compound; system; functional; remark; result
reaction Ir(cod)(Cp)* + O* → Ir(cod)* + cyclo[CH(O)CHCHCHCH]* on Ir(211) precovered with 7.7 O per nm²; 1.82 nm² cell, cod: 1,5-cyclooctadiene; harmonic transition-state theory on optB88-vdW//rev-vdW-DF2; "the same calculation in rev-vdW-DF2 missed its lab check on clean surfaces' barriers; the path may rise further; the barrier may be too low, as DFT didn't follow the whole path; only an estimate, as no saddle converged; may be too fast, as any rise to the separated fragments isn't counted"; "base-10 logarithm of the per-site forward rate constant in s⁻¹ at 200 °C and unit coverages -1.5; base-10 logarithm of the per-site forward rate constant in s⁻¹ at 300 °C and unit coverages 1.0; base-10 logarithm of the per-site forward rate constant in s⁻¹ at 400 °C and unit coverages 2.8"
dissociation of adsorbed N2H4 into 2 NH2* on Ru(10-15) precovered with 1.8 EtCp nm⁻²; supercell area of 1.69 nm²; harmonic transition-state theory on rev-vdW-DF2; this method missed its lab check on clean surfaces' barriers; "log₁₀ of the forward rate constant kf (s⁻¹) at 200 °C 11.7; log₁₀ of the forward rate constant kf (s⁻¹) at 300 °C 12.0; log₁₀ of the forward rate constant kf (s⁻¹) at 400 °C 12.2; log10 kb (s⁻¹ per site, unit coverages) at 300 °C -12.2"
the reaction AlH2I* → AlHI* + H* on Al-terminated NiAl(100); -; harmonic transition-state theory on r²SCAN+rVV10//rev-vdW-DF2; the same calculation in rev-vdW-DF2 missed its lab check on barriers; "log₁₀ of the forward rate constant kf (s⁻¹) at 200 °C 7.5; log₁₀ of the forward rate constant kf (s⁻¹) at 300 °C 8.6; log₁₀ of the forward rate constant kf (s⁻¹) at 400 °C 9.3; log10 kb (s⁻¹ per site, unit coverages) at 300 °C 7.6; reactive sticking coefficient at 300 °C (log10) 0.0"
the reaction chd* → cyclo[CH2CHCHCHCHCH]* + H* on Rh(111) precovered with 2.5 Me-amd per nm²; 1.57 nm² cell, Me-amd: N,N'-dimethylacetamidinate, chd: 1,3-cyclohexadiene; harmonic transition-state theory on rev-vdW-DF2; "this method missed its lab check on clean surfaces' barriers; may be too fast, as any rise to the separated fragments isn't counted"; "log₁₀ of the forward rate constant kf (s⁻¹) at 200 °C 10.5; log₁₀ of the forward rate constant kf (s⁻¹) at 300 °C 11.0; log₁₀ of the forward rate constant kf (s⁻¹) at 400 °C 11.3"